DFT results

Crystal; Symmetry; Functional; Remark; Formation energy [eV per atom]; observed
D022 TiAl3; I4/mmm; r2SCAN meta-GGA; -; -0.44; formation enthalpy -34 kcal/mol
Ge3Si8C; P3m1; r2SCAN meta-GGA; -; 0.21; -
Zr2Ni4GaSb; P-3m1; r2SCAN meta-GGA; -; -0.60; -
NbSn3Se8; P3m1; MS1; doubtful: it includes the strain energy of another functional's geometry; -0.41; -
ordered Sn0.2Ge0.8Se; C2/m; DFT-LDA; doubtful: it includes the strain energy of another functional's geometry; -0.30; -
Au2ZnSnS4; I-42m; PET-MAD-S 1.6 (machine-learned potential); -; -0.33; -
CePtSi; P63/mmc; SevenNet-0 (machine-learned potential); -; -1.13; -
MnFe3PtNi; Pmm2; TM; doubtful: it includes the strain energy of another functional's geometry; -0.05; -
Zr3TaSe8; P-3m1; rev-vdW-DF2; -; -1.20; -
Ru3Ge4; C2/m; GGA-PBEsol; -; -0.11; -
Ti4PtS10; C2/m; r²SCAN+rVV10; -; -1.35; -
Sc3S4; I-43d; MACE-MPA-0 (machine-learned potential); -; -1.79; -
CrNb4; I4/m; HSE06 hybrid DFT; doubtful: it includes the strain energy of another functional's geometry; 0.26; -
SrNbS3; Pm-3m; GGA-PBEsol; -; -1.40; -
Sr2RuAlO6; Fm-3m; HSE06 hybrid DFT; "not the ground state; doubtful: it includes the strain energy of another functional's geometry"; -2.45; -
W2VSe4Te2; P3m1; SevenNet-l3i5 (machine-learned potential); doubtful: it includes the strain energy of another functional's geometry; -0.46; -
SrPbZrVO6; F-43m; DFT-LDA; doubtful: it includes the strain energy of another functional's geometry; -2.96; -
Hf2NiSi3; Fmmm; MACE-MPA-0 (machine-learned potential); -; -0.65; -
BaAlTe2F; P4/mmm; PET-MAD-S 1.6 (machine-learned potential); -; -1.79; -
Sc2S; P-3m1; r²SCAN+rVV10; -; -1.42; -
CoNiCu3Al5; Cm; MS-PBEl; doubtful: it includes the strain energy of another functional's geometry; -0.37; -
Sn4CdSe2Te3; R3m; r2SCAN meta-GGA; -; -0.35; -
In2B3N3P2; R3m; PET-OMat-S (machine-learned potential); doubtful: it includes the strain energy of another functional's geometry; 0.13; -
Hg3SnSe2Te2; P4mm; GGA-PBEsol; -; -0.17; -